Calculated properties

TaWS2Se2 in R3m by rVV10 → elastic tensor component C33 55.13 GPa, elastic tensor component C44 12.26 GPa, νH 0.259
Mg4Au3As in R-3m, Zn substituting for Au (14-fold site), 1 in 12 by WC → density of electronic states g(E) within roughly 0.4 eV on either side of the Fermi level 0.271 states/eV per atom
monoclinic Sn3InAg in C2/m, (100) slab, 9.2 Å film by PBEsol (remark: doubtful) → density of electronic states g(E) within roughly 0.2 eV on either side of the Fermi level 0.426 states/eV per atom
trigonal Cu2LaSrAs2 in P-3m1, (11-20) slab, 4.2 Å film by r2SCAN → density of electronic states g(E) within roughly 0.2 eV on either side of the Fermi level 0.802 states/eV per atom
tetragonal Au2Pd3Pt in P4/mmm, (101) slab, 13.6 Å film by EAM (force field) → γ_surf 1.64 J/m2
SrPt2CuGa in I-4m2, Ag substituting for Cu, 1 in 5 by r2SCAN → density of electronic states g(E) within roughly 0.4 eV on either side of the Fermi level 0.397 states/eV per atom
tetragonal Ir2ZrHfSb2 in P-42m by LDA → heat of formation -0.69 eV per atom
Ga6P3As2Sb in Cm, neutral Ga vacancy (site 5 of 6), 36-atom cell, from the pure elements by r2SCAN (remark: doubtful) → defect formation energy 3.25 eV